Computed values

a mean-field microkinetic model on optB88-vdW//rev-vdW-DF2 (worse than guessing on published processes) run on RhSi growth on the Si-terminated (011) surface of MnP-type RhSi (lattice parameters b < a < c) by thermal ALD with (C5H5)Rh(C2H4)2 first and SiH3CH3 second, doses: 10 Pa for 2 s then 100 Pa for 10 s, with 5 s purges (remark: this model missed its lab check; the model has no sink for the precursor's carbon, so any that stays limits growth; no sign that the precursor is stable) finished: upper edge of the ALD window within the scanned range of 50 to 400 °C = 400 °C
a mean-field microkinetic model on optB88-vdW//rev-vdW-DF2 (worse than guessing on published processes) run on thermal ALD of Ir on Ir(111) from Ir(C2H4)2(acac), then NH3, doses: 10 Pa for 2 s then 100 Pa for 10 s, with 5 s purges, acac: acetylacetonate (remark: this model missed its lab check; the model has no sink for the precursor's carbon, so any that stays limits growth; no sign that the precursor is stable) finished: upper edge of the ALD window within the scanned range of 50 to 400 °C = 350 °C
a mean-field microkinetic model on RPBE//rev-vdW-DF2 (worse than guessing on published processes) run on MoHCp(CO)3/O3 thermal ALD process for Mo on Mo(110), doses: 10 Pa for 2 s then 100 Pa for 10 s, with 5 s purges (remark: this model missed its lab check; the model has no sink for the precursor's carbon, so any that stays limits growth; no sign that the precursor is stable; saturation is unsure, as dense layers rebuild the surface; near this end, growth that counts as self-limited may still rise with the dose) finished: upper edge of the ALD window within the scanned range of 50 to 400 °C = 400 °C
a mean-field microkinetic model on r2SCAN+rVV10//rev-vdW-DF2 (worse than guessing on published processes) run on thermal ALD of Rh on Rh(111) from Rh(EtCp)(CO)2, then NH3, then H2, doses: 10 Pa for 2 s then 100 Pa for 10 s then 100 Pa for 10 s, with 5 s purges (remark: this model missed its lab check; the model has no sink for the precursor's carbon, so any that stays limits growth; no sign that the precursor is stable; the slab's lower magnetic state isn't used; the window has gaps) finished: upper edge of the ALD window within the scanned range of 50 to 400 °C = 400 °C
a mean-field microkinetic model on optB88-vdW//rev-vdW-DF2 (worse than guessing on published processes) run on thermal atomic layer deposition of PtSi on the silicon-terminated PtSi(011) surface (lattice parameters b < a < c) from Pt(CH2CHCH2)2 followed by SiH4 and then H2, doses: 10 Pa for 2 s then 100 Pa for 10 s then 100 Pa for 10 s, with 5 s purges (remark: this model missed its lab check; growth from the precursor alone may be false; the model has no sink for the precursor's carbon, so any that stays limits growth; no sign that the precursor is stable; saturation is unsure, as dense layers rebuild the surface; the window has gaps; a dose's limit may be the assumed depth at some temperatures) finished: upper edge of the ALD window within the scanned range of 50 to 400 °C = 400 °C
a mean-field microkinetic model on rev-vdW-DF2 (worse than guessing on published processes) run on thermal ALD of Ru on Ru(0001) from Ru(CH2CHCH2)2(cod), then O2, then CH3OH, doses: 10 Pa for 2 s then 100 Pa for 10 s then 100 Pa for 10 s, with 5 s purges, cod: 1,5-cyclooctadiene (remark: this model missed its lab check; the model has no sink for the precursor's carbon, so any that stays limits growth; no sign that the precursor is stable; rests on which adsorbates are assumed to crowd each other; the precursor may go on decomposing, so the real window may end far lower; the film may be impure) finished: upper edge of the ALD window within the scanned range of 50 to 400 °C = 400 °C
a mean-field microkinetic model on optB88-vdW//rev-vdW-DF2 (worse than guessing on published processes) run on thermal ALD of RhAl on Al/Rh-terminated RhAl(110) from Rh(C2H4)2Cp, then Al(N(CH3)2)3, then H2, doses: 10 Pa for 2 s then 100 Pa for 10 s then 100 Pa for 10 s, with 5 s purges (remark: this model missed its lab check; the model has no sink for the precursor's carbon, so any that stays limits growth; no sign that the precursor is stable) finished: upper edge of the ALD window within the scanned range of 50 to 400 °C = 300 °C
a mean-field microkinetic model on r2SCAN+rVV10//rev-vdW-DF2 (worse than guessing on published processes) run on thermal ALD of IrAl on Al/Ir-terminated IrAl(110) from Ir(C2H4)2Cp, then Al(CH3)3, then H2, doses: 10 Pa for 2 s then 100 Pa for 10 s then 100 Pa for 10 s, with 5 s purges (remark: this model missed its lab check; the model has no sink for the precursor's carbon, so any that stays limits growth; no sign that the precursor is stable) finished: upper edge of the ALD window within the scanned range of 50 to 400 °C = 275 °C